Simulation summary

Calculations on wurtzite silicon carbide with PET-OMAD-S (machine-learned potential) yield an energy difference ΔE with respect to the P3m1 phase of 3.59 meV per atom.